Simulation summary

| formula | symmetry | system | theory | remark | specific surface energy [J m-2] | measured |
|---|---|---|---|---|---|---|
| cadmium oxide (CdO) | #225 | (110) facet, film thickness 15.2 Å | DFT (PBE) | - | 1.15 | CdO (Fm-3m): mean surface energy = 0.5 J/m² (rough surface enthalpy from heat of dissolution of powder, heat of solution calorimetry) |
| Zr3CN2 | #71 | (001) facet, film thickness 9.9 Å | SevenNet-0 (machine-learned potential) | - | 2.01 | - |
| Pb2STe | #166 | (11-20) facet, film thickness 8.9 Å | DFT (LDA) | doubtful: it includes the strain energy of another functional's geometry | 0.49 | - |
| yttrium niobate (YNbO4) | #13 | (001) facet, film thickness 10.5 Å | MACE-MPA-0+D3(BJ) (machine-learned potential) | doubtful: the cells may differ in a second way, such as a distortion that only some of them made, so their differences needn't come from the stated change | 1.15 | - |
| CuPt-ordered InAlP2 | R3m | (11-20) surface, 4.0 Å film | PBE+D3(BJ) | doubtful: it includes the strain energy of another functional's geometry | 0.82 | - |
| TiMoFe2 | #123 | (110) facet, film thickness 6.3 Å | DFT (LDA) | doubtful: it includes the strain energy of another functional's geometry | 2.93 | - |
| PbCdSSe | #160 | (11-20) facet, film thickness 8.2 Å | optB86b-vdW | doubtful: it includes the strain energy of another functional's geometry | 0.53 | - |
| zirconium titanate (ZrTiO4) | #51 | (100) facet, film thickness 7.8 Å | DFT (PBEsol) | - | 0.76 | - |
| Hf4PdCd | #12 | (100) facet, film thickness 17.8 Å | DFT (PBE) | - | 2.64 | - |
| MgSiO3 | C2/m | (100) surface, 18.5 Å film | SevenNet-l3i5 (machine-learned potential) | - | 0.14 | - |
| Y2Sc3N5 | #12 | (100) facet, film thickness 9.5 Å | PET-MAD-S 1.6 (machine-learned potential) | - | 3.14 | - |
| TiW | Cmmm | (100) surface, 6.3 Å film | DFT (LDA) | - | 3.15 | - |
| Mg2SSe | #160 | (11-20) facet, film thickness 18.2 Å | PET-OMAD-S (machine-learned potential) | - | 0.52 | - |
| Co3Fe | #221 | (111) facet, film thickness 8.0 Å | DFT (PBEsol) | - | 2.52 | - |
| CdZnO2 | #156 | (11-20) facet, film thickness 6.9 Å | DFT (PBE) | - | 0.62 | - |
| SnGe | P63/mmc | (11-20) surface, 8.2 Å film | PET-OMAD-S (machine-learned potential) | - | 0.64 | - |
| TaV | #65 | (100) facet, film thickness 6.4 Å | DFT (PBE) | - | 2.58 | - |
| InAlO3 | #161 | (11-20) facet, film thickness 7.8 Å | DFT (r2SCAN) | - | 1.50 | - |
| Na5LiC6 | #44 | (010) facet, film thickness 18.2 Å | DFT (LDA) | doubtful: it includes the strain energy of another functional's geometry | 0.46 | - |
| HfWO4 | P-1 | (100) surface, 5.0 Å film | DFT (PBE) | - | 1.68 | - |
| MgZn2O3 | #44 | (010) facet, film thickness 9.7 Å | DFT (PBE) | doubtful: it includes the strain energy of another functional's geometry | 0.98 | - |
| La3Sc | #44 | (100) facet, film thickness 7.2 Å | DFT (r2SCAN) | doubtful: it includes the strain energy of another functional's geometry | 0.80 | - |
| MgO | Fm-3m | (110) surface, 22.3 Å film | DFT (r2SCAN) | - | 2.48 | MgO (Fm-3m): mean surface energy = 1 J/m² (298 K, in vacuum) |
| titanium monosulfide (TiS) | #194 | (10-10) facet, film thickness 8.3 Å | DFT (LDA) | - | 1.52 | - |